Q: What does PW91 give for Pb2CdSe3 [P-3m1, trigonal]?
A: The V/N is 27.5 A^3/atom.

Q: What does GGA-PBE give for ZrCu2Al [Fm-3m] (on the lattice of ZrCu2Cd)?
A: The ⟨dNN⟩ is 2.778 Å and the average distance from the Al site to its 8 nearest neighbors is 2.778 Å.

Task: estimate the optB88-vdW result for FePd4 [R-3m, rhombohedral] (in the FeCu4 lattice).
Answer: average DOS within approximately ±0.2 eV of the Fermi level 1.013 states/eV per atom, spin polarization around the Fermi energy -7.89 % and maximum atom-resolved spin moment 2.687 μB

Q: What does GGA-PBE give for MgZr2O5 [Cmcm] (-1.5% biaxial strain in the (001) plane)?
A: The calculated VBM–CBM gap is 4.49 eV.

Q: What does r²SCAN give for FeCo2Ni [P3m1, trigonal] (in the IrCo2Ni lattice)?
A: The calculated VBM–CBM gap is 0.00 eV.

Task: estimate the r²SCAN+rVV10 result for CoCu [Pm-3m] (at 10 GPa) (remark: doubtful: it includes the strain energy of another functional's geometry).
Answer: enthalpy relative to the Cmmm phase 144.3 meV per atom

Q: What does LDA give for AlGaSe2Te [R3m, rhombohedral] (in the SbGaSe2Te lattice)?
A: The calculated VBM–CBM gap is 0.00 eV.

Q: What does PET-OMat-S (machine-learned potential) give for Pt2Ni2SiGe3 [Pm, monoclinic] (under biaxial strain of +3% in the (001) plane)?
A: The V/N is 15.3 A^3/atom.

Q: What does LAK give for Ti3Se2O4 [C2, monoclinic] (under biaxial strain of +3% in the (001) plane)?
A: The calculated VBM–CBM gap is 1.74 eV.

Task: estimate the LDA result for VBC [P-6m2].
Answer: V/N 7.3 A^3/atom

Q: What does LDA give for Ir2Co3Al5 [P-6m2]?
A: The magnetic moment per atom is 0.28 Bohr magnetons per atom.

Task: estimate the GGA-PBE result for In4NPSb2 [R3m, rhombohedral].
Answer: V/N 28.6 A^3/atom

Task: estimate the rVV10 result for SnMo3Te8 [Pmm2, orthorhombic].
Answer: lowest optical-branch frequency at the BZ center (negative for an imaginary mode) -46.83 1/cm

Task: estimate the PET-OMAD-S (machine-learned potential) result for Al5InN6 [P31m] (+3% biaxial strain in the (0001) plane).
Answer: V/N 11.6 A^3/atom

Q: What does MACE-MPA-0 (machine-learned potential) give for LiNbO3 [Cc, monoclinic] (at p = 12 GPa)?
A: The enthalpy relative to the R-3c phase is -44.18 meV per atom.

Task: estimate the LAK result for ThTi2O6 [C2/m, monoclinic] (uniaxially strained by +3% along [001], zero transverse strain).
Answer: hole conductivity effective mass (directional harmonic mean) 1.471 mₑ